DFT results

According to HSE06 hybrid DFT, a Hf–Zn defect pair (HfIn–ZnIn) in bixbyite In₂O₃ (charge +1, spin 1/2, on the In site with 6 O at a mean 2.19 Å and the In site with 6 O at a mean 2.19 Å, about C1 symmetry, nucleus: In with 6 O at 2.16 to 2.24 Å, 2.24 Å from the atom with the most spin) (remark: a lower, rearranged state exists; the isotropic part lacks core polarization) has a smallest-magnitude principal value of the ¹¹⁵In hyperfine tensor of -71.2 MHz, an intermediate-magnitude principal value of the ¹¹⁵In hyperfine tensor of -72.4 MHz and a largest-magnitude principal value of the ¹¹⁵In hyperfine tensor of -74.6 MHz.